Simulation summary

| Crystal | Space group | System | experiment | Method | Remark | Result |
|---|---|---|---|---|---|---|
| reaction of F⁻ with the Si(SiH3)3–Cl cluster model of halogen-etched Si that breaks the Si–Cl bond in water | - | 4 further explicit waters, etchant at 1 mol/L, associative path | - | ωB97M-V/SMD//B3LYP-D4 | this method missed its lab check; the change with temperature is unreliable; rough, as its top isn't a saddle | Gibbs energy barrier at 80 °C (largest rise from the reactants or any minimum reached first) 44.5 kJ/mol; log10 of the Eyring rate per bond in s⁻¹ (80 °C, 1 mol/L of etchant) 6.3 |
| pristine GaN(10-10) | - | etch step CF4(g) → CF3 (on 1 Ga and 1 N) + F (on 1 Ga) (CF4 breaking its C-F bond), 0.99 nm² cell | - | r2SCAN+rVV10 | not checked against measurements | adsorption energy before reaction (negative if bound) -0.32 eV; reaction energy (from the separated reactants to the product) -2.89 eV |
| wurtzite AlN | P63mc | B on Al's site next to a vacancy of Al, in its lowest form at each charge | - | HSE06 | not checked against measurements | lowest principal value of the elastic dipole (positive if it expands the crystal) (charge -3, Fermi level at the valence band top) -27.1 eV; middle principal value of the elastic dipole (positive if it expands the crystal) (charge -3, Fermi level at the valence band top) 6.6 eV; highest principal value of the elastic dipole (positive if it expands the crystal) (charge -3, Fermi level at the valence band top) 13.0 eV |
| elementary step H2(ads) + Br(ads) → HBr(ads) + H(ads) on Mo(321) | - | - | - | rev-vdW-DF2 | not checked against measurements | reaction energy (each species adsorbed separately) 1.64 eV |
| hydrolytic cleavage of the gallium–arsenic bond of the GaAs model compound Ga(OH)2(H2O)-AsH2 by H2O in an aqueous medium | - | 1 further explicit water, in pure water, hydrolysis | - | ωB97M-V/C-PCM//B3LYP-D4 | this method missed its lab check; the metal has fewer neighbors than in many solids, so may react far more easily than its film; the metal may hold too few waters; ωB97M-V's barriers on metals are below measured ones | Gibbs energy barrier at 25 °C (largest rise from the reactants or any minimum reached first) 91.2 kJ/mol; log10 of the Eyring rate per bond in s⁻¹ (25 °C, in pure water) -3.2 |
| ring opening of adsorbed cyclo[CCH(O)CHCHCH] to CCHCHCHCHO* on Rh(211) | - | - | - | harmonic transition-state theory on RPBE//rev-vdW-DF2 | - | log10 of the forward rate constant in s⁻¹ (200 °C) 7.6; log10 of the forward rate constant in s⁻¹ (300 °C) 8.7; log10 of the forward rate constant in s⁻¹ (400 °C) 9.5; log10 of the backward rate constant in s⁻¹ (300 °C) -1.9 |
| monolayer SnSe2 on a polar monolayer of α-In2Se3-type Ga2Se3 | - | 1×1 on 1×1 cells, the polar layer strained to fit, the polar layer's dipole away from SnSe2, which lies on its sixfold side | - | optB86b-vdW | not checked against measurements | calculated band gap 0.73 eV |
| monoclinic hafnium(IV) oxide | P21/c | Hf-site Si complexed with N at an interstitial site (Si_Hf–N_i), charge +3, atom: O with 1 N at 1.39 Å and 2 Hf at 2.18 to 2.37 Å, 1.4 Å from the defect | - | HSE06 ΔSCF on r2SCAN geometries | such values missed their lab check | core-level O 1s binding-energy shift (relative to the same site in the perfect crystal) 3.06 eV; core-level O 1s binding-energy shift (relative to the mean over O's sites in the perfect crystal) 2.80 eV |
| Ir(PF3)4 adsorbed on the Ir (111) facet | - | - | - | rev-vdW-DF2 | some starts fell apart, so it may be short-lived | net Bader charge on the adsorbate -0.31 e; work function change on adsorption (one adsorbate per 1.61 nm²) 0.12 eV; highest harmonic wavenumber of the adsorbate 869 cm-1 |
| the reaction Ni(EtCp)* + H* → Ni* + EtCpH* on Ni/Si-terminated NiSi(111) | - | EtCpH: 1-ethylcyclopentadiene | - | harmonic transition-state theory on RPBE//rev-vdW-DF2 | the saddle is only one stage's, and another may be higher; DFT didn't follow the whole path | log10 of the forward rate constant in s⁻¹ (200 °C, per site at unit coverages) -8.4; log10 of the forward rate constant in s⁻¹ (300 °C, per site at unit coverages) -4.5; log10 of the forward rate constant in s⁻¹ (400 °C, per site at unit coverages) -1.8; log10 of the backward rate constant in s⁻¹ (300 °C, per site at unit coverages) 1.0 |
| reaction RhH(CO)4⁺(g) → RhH(CO)3⁺(g) + CO(g) | - | - | - | ωB97M-V//ωB97X-D3(BJ) | not checked against measurements; far from the other functionals | dissociation energy at 0 K 0.94 eV |
| dipalladium silicide (10-10) | P-62m | outer planes as cut: Si/Pd/Pd2Si/Pd at depths of 0.0/0.4/1.9/3.4 Å | Pd2Si (P-62m): work function = 5.1 eV | rev-vdW-DF2 | not checked against measurements | work function 4.79 eV |
| aqueous-phase H2O2 oxidation of the Si-Si bond in a SiH(GeH3)(SiH3)-SiH3 cluster representing SiGe | - | 3 further explicit waters, etchant at 1 mol/L, multistep oxidation | - | LC-ωPBE-D3(BJ)/SMD//B3LYP-D4 | this method missed its lab check; the change with temperature is unreliable | log10 of the Eyring rate per bond in s⁻¹ (80 °C, 1 mol/L of etchant) -11.6 |
| gas-phase dissociative ionization e⁻ + GeCl3(acac) → GeCl3 + acac⁺ (rearranged) + 2 e⁻ | - | acac: acetylacetonato | - | ωB97M-V//ωB97X-D3(BJ) | not checked against measurements | thermochemical threshold energy at 0 K 11.25 eV |
| hydrogenated amorphous silicon carbonitride (SiCN:H) with 21% H (modelled as Si46N32C26H28) | - | one CH4 molecule, at one cell's bottleneck, in a ring of 7 Si, 2 C and 5 N atoms, centred 0.42 Å from the nearest atom of the undisturbed glass, closest contact H to Si 1.86 Å, at the transition state | - | r2SCAN+rVV10 | the glass is a bond-switching model; bonds of the glass change; for the intact gas, which may also react with the glass | harmonic wavenumber of the guest with the glass held still (13th highest mode) 410 cm-1; harmonic wavenumber of the guest with the glass held still (14th highest mode) 330 cm-1 |
| 3C-SiC | F-43m | Mg on Si's site, in its lowest form at each charge | - | DD-r2SCAN | not checked against measurements | relaxation volume (charge -1, Fermi level at the valence band top) 7.8 Å³; relaxation volume (charge -1, Fermi level at the conduction band bottom) 8.1 Å³; slope of the formation energy with tensile biaxial strain in the (001) plane (charge -1, Fermi level at the valence band top) -154 meV/%; slope of the formation energy with tensile strain under uniaxial stress along [110] (charge -1, Fermi level at the valence band top, minimum over orientations) -102 meV/%; slope of the formation energy with tensile strain under uniaxial stress along [110] (charge -1, Fermi level at the valence band top, maximum over orientations) -61 meV/% |
| amorphous In-Zn mixed oxide with a molar In-to-Zn ratio of 1:1 | - | O atom (bonded to 1 In and 3 Zn; 3.22 Å from the defect) at interstitial H (charge -1; as H on metal; nearest metals Zn at 1.7 Å, Zn at 1.8 Å, In at 2.8 Å, Zn at 2.9 Å and Zn at 3.1 Å) | - | r²SCAN | such values missed their lab check; a learned potential made the glass; usually not the lowest form at this charge | quadrupole coupling C_Q of ¹⁷O -2.81 MHz; field-gradient asymmetry η 0.61 |
| amorphous In-Ga-Zn oxide (In:Ga:Zn = 1:2:1) | - | In atom (bonded to 6 O; 2.53 Å from the defect) at interstitial H (charge -1; as a hydroxyl; nearest metals Ga at 2.4 Å, In at 2.5 Å, Ga at 2.8 Å, Ga at 2.9 Å and In at 3.0 Å) | - | LAK on r2SCAN geometries | such values missed their lab check, which had only other elements; a learned potential made the glass; it may ionize in a larger cell; metals trap two of the electrons, and in HSE06 such forms are almost never as stable as charge +1; includes a lasting rearrangement of the glass | quadrupole coupling C_Q of ¹¹⁵In -136 MHz |
| the gas-phase dissociative electron attachment e⁻ + MgI(OH) → Mg(OH)⁻ + I | - | - | - | PBE0-D3(BJ)//ωB97X-D3(BJ) | not checked against measurements | thermochemical threshold energy at 0 K 2.28 eV |
| gaseous Ru(C6H6)⁻ | - | quartet, anion of: (benzene)ruthenium | - | ωB97X-D3(BJ) | - | Ru-C distance (center to ligand) 2.230 Å |
| diamond cubic Si | Fd-3m | Ta on Si's site, charge -1, spin 1, about Td symmetry | - | PBEsol on HSE06 geometries | - | net spin on all the Si atoms 1.08 electrons; net spin on all the Ta atoms 0.92 electrons |
| gallium monoarsenide | - | Ti diffusing interstitially, path: the lowest for long-range travel, charge +2 | - | GGA-PBEsol | - | migration barrier 1.27 eV |
| the gas-phase reaction SiH3N(C(CH3)(NCH(CH3)2))(CH(CH3)2) → HiPr-amd + SiH2 | - | HiPr-amd: N,N'-diisopropylacetamidine | - | RPBE//PBE0-D3(BJ) | not checked against measurements | reaction enthalpy at 298 K 228.2 kJ/mol |
| amorphous In-Zn mixed oxide with a molar In-to-Zn ratio of 2:1 | - | O atom (bonded to 2 In and 1 Zn at 1.93 to 2.24 Å), defect-free, quenched sample 2 | - | r2SCAN with semicore states | such values missed their lab check; a learned potential made the glass | quadrupole coupling C_Q of ¹⁷O 5.29 MHz |
| wurtzite ZnO(0001) with a bridging hydroxyl coverage of 5.6 OH/nm² | - | reaction O-H* + O-GaMe2* → (O)2GaMe* + CH4 (later ligand exchange; following O-H* + GaMe3 → O-GaMe2* + CH4; the grafted Ga is bonded to one O and one OH of the surface), 1.08 nm² cell | - | transition-state theory on r2SCAN+rVV10 | this method missed its lab check on barriers; may be largely strain; the polar slab has an unscreened field | log10 of the rate constant of crossing the barrier in s⁻¹ (from an intermediate, 100 °C) -1.1; log10 of the rate constant of crossing the barrier in s⁻¹ (from an intermediate, 200 °C) 1.7; log10 of the rate constant of crossing the barrier in s⁻¹ (from an intermediate, 300 °C) 3.6; log10 of the rate constant of crossing the barrier in s⁻¹ (from an intermediate, 400 °C) 4.8 |
| β-Si3N4(0001) with 6.0 NH2 and 6.0 NH per nm² | - | reaction N-AlMe2* + NH3 + NH3 → N-AlMe(NH2)* + CH4 + NH3 (co-reactant's ligand exchange; following N-H* + AlMe3 → N-AlMe2* + CH4; the grafted Al is bonded to one N and two NH2 of the surface), 1.50 nm² cell | - | r2SCAN+rVV10 | this method missed its lab check on barriers; other bonds change too | reverse barrier (from the adsorbed products) 1.80 eV |
| sinoite (disilicon dinitride oxide) | - | Li at an interstitial site (Li_i), in the lowest form on its migration path | - | r²SCAN | not checked against measurements | lowest principal value of the elastic dipole (positive if it expands the crystal) (charge +1, Fermi level at the valence band top) -6.9 eV; middle principal value of the elastic dipole (positive if it expands the crystal) (charge +1, Fermi level at the valence band top) -6.3 eV; highest principal value of the elastic dipole (positive if it expands the crystal) (charge +1, Fermi level at the valence band top) -5.7 eV |
| C54 TiSi2 (011) twin boundary with C substituting for Si | - | 0.88 solute atoms per nm², with a the shortest axis and c the longest | - | GGA-PBEsol | not checked against measurements | segregation energy from the same sort of site in bulk TiSi2 (negative if bound) (most stable site) -0.78 eV |
| Heusler SnPd2Lu | - | r2SCAN structure | - | HSE06 + Boltzmann transport with a constant mean free path | the same calculation in r2SCAN missed its lab check | apparent carrier density from the size of the mean Hall coefficient at 295 K 1.86 ×10²² cm⁻³; Hall mobility at 295 K per nm of mean free path 2.45 cm²/(V s) |
| gaseous HfPh(OMe)3⁻ | - | doublet, anion of: trimethoxo(phenyl)hafnium | - | ωB97X-D3(BJ) | the ion is at best metastable | largest O-Hf-O angle 161 degrees |
| Ru_W substitutional defect in amorphous W4N | - | mean over sites | - | r²SCAN | not checked against measurements; a learned potential made the glass; sites were chosen for an easy hop of the host's atom | binding energy to a neighbouring W vacancy (positive if they attract) -0.07 eV; barrier to hop into a neighbouring W vacancy 0.78 eV; activation energy of the vacancy hop relative to W's own (barrier difference less binding) 0.04 eV |
| zinc telluride | F-43m | interstitial Frank partial, Burgers vector 1/3⟨111⟩, line along ⟨110⟩, fault plane (111), lowest core structure found, dipole array with cores 22 Å apart | - | r²SCAN | not checked against measurements | core energy (core radius b, mean of the Te and Zn cores) 0.626 eV/Å; line energy (core, elastic and stacking fault parts, mean of the Te and Zn cores) 0.773 eV/Å; prelogarithmic elastic factor 0.228 eV/Å; excess volume per unit length (mean of the Te and Zn cores) 1.1 Å³/Å |